Crystal; Space group; System; Theory; Remark; Vacuum work function [eV]
Au-Sn-Bi compound Au2SnBi; Pmmn, no. 59; (100) slab, 8.8 Å film; PBEsol; -; 4.39
Nb-Ni-Al compound NbNi2Al3; P4/mmm, no. 123; (110) slab, 4.0 Å film; PBEsol; -; 4.47
LaRhNiSnAs(100) slab; P4/nmm, no. 129; 4.3 Å film; vdW-DF-cx; -; 3.71
Ta-Au compound Ta8Au; I4/mmm, no. 139; (110) slab, 6.8 Å film; r²SCAN; -; 4.74
Sr-Ir-Au-In compound Sr2IrAuIn4; Amm2, no. 38; (010) slab, 4.5 Å film; LDA; -; 3.07
Pd-Au-Cu-Sn compound Pd2AuCuSn4; P-3m1, no. 164; (11-20) slab, 10.3 Å film; HSEsol; -; 4.65
MgPd2; Pnma; (001) surface, 12.2 Å film; LDA; doubtful; 4.20
Cr-Ni compound Cr4Ni; Fmmm, no. 69; (001) slab, 9.9 Å film; N12; -; 4.46
Ba2IrO6 (barium iridium oxide); Fm-3m, no. 225; (110) slab, 11.4 Å film; LDA; -; 5.59
FeAlGe (iron aluminum germanide); P4/nmm, no. 129; (001) slab, 10.9 Å film; HSE06; -; 3.94
TaSn2; P6422; (0001) surface, 9.8 Å film; HSEsol+SOC; -; 4.35
Sr-Rh compound Sr2Rh; Fm-3m, no. 225; (311) slab, 10.9 Å film; SCAN+rVV10; doubtful: the cells may differ in a second way, such as a distortion that only some of them made, so their differences needn't come from the stated change; 2.55
HfPt2Cu; -; (100) film, about 8 Å thick ({110} on the underlying tetragonal axes); HSE06; -; 4.51
ordered Ba0.5Sr0.25Ca0.25(110) slab; P4mm, no. 99; 16.9 Å film; r²SCAN+D3(BJ)-ATM+SOC; -; 2.57
Zr2Ta2Rh; I4/mmm; (101) surface, 13.0 Å film; r²SCAN+D3(BJ); -; 3.08
Ni-Zn-Al compound Ni4ZnAl; C2/m, no. 12; (100) slab, 7.6 Å film; GAM; -; 4.47
Nb-Mo-Cr compound Nb6MoCr; I4/mmm, no. 139; (100) slab, 9.0 Å film; optPBE-vdW; -; 4.59
Ba-Sr-Zn compound BaSr2Zn; -; (110)-oriented slab, about 8 Å thick (on the ordered crystal's own axes), with Ca for the outermost Ba; PBEsol; -; 2.69
Ag-Sn compound Ag3Sn; -; (0001)-oriented slab, about 7 Å thick, with In for the outermost Sn; PBEsol; -; 4.48
La-Ta-Fe compound LaTa2Fe3; P4/mmm, no. 123; (110) slab, 8.6 Å film; r²SCAN; -; 3.54
Ba-Mg-In compound Ba2Mg6In; C2/m, no. 12; (100) slab, 15.9 Å film; HSE06; -; 2.62
La-Ag-Sn compound La2AgSn2; P4/mbm, no. 127; (100) slab, 11.4 Å film; PBEsol; -; 3.01
BaPdSn3; -; (100) film, about 10 Å thick, with Au for the outermost Pd; SG4; -; 3.58
Zr-Pt-Zn-Al compound Zr3Pt3ZnAl2; Amm2, no. 38; (010) slab, 6.1 Å film; HSEsol+SOC; -; 3.78